Measurements on NaO2 (Pnnm) find a density of 2.25 g/cm³ (marcasite type (III), below -77 C). With r2SCAN+rVV10, we obtain for NaO2 in Pnnm a crystallographic density Dx of 2.37 g/cc, a decomposition energy (negative if stable) of -40 meV per atom and a crystal binding energy relative to isolated atoms of 3.17 eV/atom.